DFT results

[r2SCAN+SOC] Ca₂Cu₃NiAs₄ [P4̄m2], neutral vacant As site (VAs) (site 3 of 3), 30-atom supercell, elemental reference states (remark: doubtful: it includes the strain energy of another functional's geometry): E_f = 3.30 eV
[DFT-LDA] Au₂Cu [P6̄2m], neutral vacant Cu site (VCu) (site 2 of 2), supercell of 27 atoms, under gold-rich conditions (remark: doubtful: it includes the strain energy of another functional's geometry): E_f = 1.12 eV
[MS1] WMo₂Ge₃Si₃ [Cm], neutral vacant Mo site (VMo) (next to 6 Ge and 4 Si), 27-atom supercell, elemental reference states (remark: doubtful: it includes the strain energy of another functional's geometry): E_f = 3.05 eV
[r²SCAN] Hf₃NbAl₂C₂ [P3m1], neutral vacant Hf site (VHf) (site 3 of 3), 32-atom supercell, elemental reference states: E_f = 5.98 eV
[GGA-PBEsol] pyrope (Mg₃Al₂Si₃O₁₂), neutral Al on the Si site (AlSi), 80-atom supercell, elemental reference states: E_f = 2.73 eV
[r2SCAN+SOC] HfSn₄S₉Se, neutral vacant S site (VS) (site 2 of 9) in a sheet, 30-atom supercell, elemental reference states (remark: doubtful: it includes the strain energy of another functional's geometry): E_f = 1.97 eV
[DFT-LDA] WSi2C3 [P3m1], neutral H interstitial, 24-atom cell, from the pure elements (remark: doubtful: it includes the strain energy of another functional's geometry): E_f = -0.15 eV
[r2SCAN+D3(BJ)-ATM] Hf₃Zr₂S₆Se₄ [P3m1], neutral vacant Se site (VSe) (site 3 of 4), 45-atom supercell, elemental reference states (remark: doubtful: it includes the strain energy of another functional's geometry): E_f = 3.29 eV
[optB86b-vdW] Au₁₂AgZn₃ [P4/mmm], neutral Au self-interstitial (Auᵢ), 32-atom supercell, elemental reference states (remark: doubtful: it includes the strain energy of another functional's geometry): E_f = 2.63 eV
[GGA-PBEsol] HfTaPd₆ [P6₃/mmc], neutral vacant Ta site (VTa), 48-atom supercell, elemental reference states: E_f = 1.53 eV
[DFT-LDA] ZrCu₄Zn [F4̄3m], neutral Zr on the Cu site (ZrCu), 24-atom supercell, elemental reference states: E_f = 2.26 eV
[HSE] LaZr₂Ga₂ [I4/mmm], neutral Ga on the Zr site (GaZr), 25-atom supercell, elemental reference states (remark: doubtful: it includes the strain energy of another functional's geometry): E_f = -0.81 eV
[PET-MAD-S 1.6 (machine-learned potential)] Be17Ta2 [R-3m], neutral Be-on-Ta antisite, 38-atom cell, Ta-rich: E_f = 3.33 eV
[HSE] Ba₂AgCu [P1̄], neutral vacant Ba site (VBa) (7-fold site), 32-atom supercell, elemental reference states (remark: doubtful: it includes the strain energy of another functional's geometry): E_f = 1.48 eV
[HSE] Ru₂NiB₂ [P4/mbm], neutral vacant B site (VB), 40-atom supercell, elemental reference states (remark: doubtful: it includes the strain energy of another functional's geometry): E_f = 0.85 eV
[r2SCAN+D3(BJ)] KTiS2 [R3m], neutral Ti vacancy, 28-atom cell, from the pure elements: E_f = 3.08 eV
[r²SCAN] Sr₂Au₂Ge₃ [P2₁/m], neutral vacant Ge site (VGe) (3-fold site), 28-atom supercell, elemental reference states: E_f = 0.89 eV
[PET-OMAD-S (machine-learned potential)] Hf₂TaSe₄Te₂ [P3m1], neutral vacant Se site (VSe) (site 2 of 4), 36-atom supercell, elemental reference states (remark: doubtful: it includes the strain energy of another functional's geometry): E_f = 3.68 eV
[SOGGA] Zr₂IrNi₃Si₄ [P4̄m2], neutral vacant Ir site (VIr), 40-atom supercell, elemental reference states (remark: doubtful: it includes the strain energy of another functional's geometry): E_f = 2.26 eV
[r²SCAN] FePtCu₂ [P4mm], neutral vacant Pt site (VPt), 32-atom supercell, elemental reference states: E_f = 2.10 eV
[GGA-PBEsol] Hg3Zn2Se2Te3 [Cm], neutral Zn vacancy (next to 2 Se and 2 Te), 30-atom cell, from the pure elements: E_f = 1.74 eV
[r²SCAN] ZrPd2 [I4/mmm], neutral C interstitial, 27-atom cell, Zr-rich: E_f = 1.14 eV
[OFR2] MgTi₃C [Pm3̄m], neutral Mg on the Ti site (MgTi), 40-atom supercell, elemental reference states (remark: doubtful: it includes the strain energy of another functional's geometry): E_f = 1.25 eV
[r2SCAN+D3(BJ)-ATM] Ti₂Cu₃Al₃ [Pmmm], neutral Ti on the Al site (TiAl) (site 1 of 3), 32-atom supercell, elemental reference states: E_f = 0.94 eV
[r²SCAN] RhPd12Ag3 [P4/mmm], neutral Pd vacancy (site 4 of 5), 32-atom cell, from the pure elements: E_f = 1.31 eV
[r²SCAN] MgZn₂SeTe₂ [P3m1], neutral H interstitial (Hᵢ), 24-atom supercell, elemental reference states: E_f = 1.72 eV
[r2SCAN+rVV10] CsFeMo2O8 [P-3], neutral Cs interstitial, 36-atom cell, from the pure elements (remark: not the ground state; doubtful: it includes the strain energy of another functional's geometry): E_f = -1.83 eV
[r²SCAN] InAl5P3As3 [P3m1], neutral P vacancy (site 2 of 3), 36-atom cell, from the pure elements: E_f = 1.95 eV
[r²SCAN] Pt₃Ag₂ [P1], neutral vacant Ag site (VAg) (site 2 of 4), supercell of 30 atoms, under platinum-rich conditions: E_f = 1.06 eV
[r2SCAN+D3(BJ)-ATM] ordered ZnS₀.₁₂₅Te₀.₈₇₅ [R3m], neutral vacant Te site (VTe) (site 6 of 7), 48-atom supercell, elemental reference states (remark: doubtful: it includes the strain energy of another functional's geometry): E_f = 3.53 eV
[DFT-LDA] ordered Sn₀.₇₅Ge₀.₂₅O₂ [Pmmm], neutral vacant O site (VO) (site 1 of 4), 24-atom supercell, elemental reference states (remark: doubtful: it includes the strain energy of another functional's geometry): E_f = 4.38 eV
[GGA-PBEsol] VMoP₂ [P3̄m1], neutral P on the Mo site (P_Mo), 36-atom supercell, elemental reference states: E_f = 3.65 eV